- In7P5As2 (space group C2), C2 order with 43% unlike pairs: GFN1-xTB (tight binding) energy relative to the C2 order with 48% unlike pairs 1.625 meV/atom